First-principles data

GaAs1−xPx (x = 0.25)/Ge1−xSnx (x = 0.03125) heterojunction on Ge(110); HSE06 + spin-orbit coupling (remark: this method failed a lab check: barrier for electrons); CBM of Ge0.96875Sn0.03125 relative to GaAs0.75P0.25 -0.161 eV
SrxPb1−xHfO3 (x = 0.5)/KTaxSb1−xO3 (x = 0.75) heterojunction on KTaO3(001); a dielectric-dependent hybrid + spin-orbit coupling (remark: this method failed a lab check: barrier for electrons); CBM of KTa0.75Sb0.25O3 relative to Sr0.5Pb0.5HfO3 -1.012 eV
InxAl1−xN (x = 0.125)/In0.25Al0.625Ga0.125N heterojunction on GaN(0001); HSE06 + spin-orbit coupling; CBM of In0.25Al0.625Ga0.125N relative to In0.125Al0.875N -0.675 eV; calculated E_g(In0.125Al0.875N) 4.338 eV; calculated E_g(In0.25Al0.625Ga0.125N) 3.343 eV
β-(InxGa1−x)2O3 (x = 0.125)/β-(AlxGa1−x)2O3 (x = 0.375) heterojunction on β-Ga2O3(010); a dielectric-dependent hybrid + spin-orbit coupling; CBM of β-Al0.75Ga1.25O3 relative to β-In0.25Ga1.75O3 1.009 eV; calculated E_g(β-In0.25Ga1.75O3) 4.846 eV; calculated E_g(β-Al0.75Ga1.25O3) 5.781 eV
Cd0.5Mg0.5S0.4375Se0.5625/ZnxCd1−xSe (x = 0.3125) heterojunction on InP(001); HSE06 + spin-orbit coupling; CBM of Zn0.3125Cd0.6875Se relative to Cd0.5Mg0.5S0.4375Se0.5625 -0.405 eV; VBM of Cd0.5Mg0.5S0.4375Se0.5625 relative to Zn0.3125Cd0.6875Se -0.648 eV; calculated E_g(Cd0.5Mg0.5S0.4375Se0.5625) 2.609 eV; calculated E_g(Zn0.3125Cd0.6875Se) 1.556 eV
In0.625Al0.375As0.625Sb0.375/InAs1−xPx (x = 0.25) heterojunction on GaSb(001); HSE06 + spin-orbit coupling; CBM of InAs0.75P0.25 relative to In0.625Al0.375As0.625Sb0.375 -0.512 eV; VBM of In0.625Al0.375As0.625Sb0.375 relative to InAs0.75P0.25 0.172 eV; calculated E_g(In0.625Al0.375As0.625Sb0.375) 0.775 eV; calculated E_g(InAs0.75P0.25) 0.435 eV
In0.125Al0.875As0.875Sb0.125/InxGa1−xAs (x = 0.3125) heterojunction on In0.3125Ga0.6875As(001); HSE06 + spin-orbit coupling; CBM of In0.3125Ga0.6875As relative to In0.125Al0.875As0.875Sb0.125 -0.689 eV; VBM of In0.125Al0.875As0.875Sb0.125 relative to In0.3125Ga0.6875As -0.281 eV; calculated E_g(In0.125Al0.875As0.875Sb0.125) 1.763 eV; calculated E_g(In0.3125Ga0.6875As) 0.793 eV
In0.1875Al0.625Ga0.1875N/AlxGa1−xN (x = 0.125) heterojunction on GaN(10−10); HSE06 + spin-orbit coupling; CBM of Al0.125Ga0.875N relative to In0.1875Al0.625Ga0.1875N -0.014 eV; calculated E_g(In0.1875Al0.625Ga0.1875N) 3.640 eV; calculated E_g(Al0.125Ga0.875N) 3.418 eV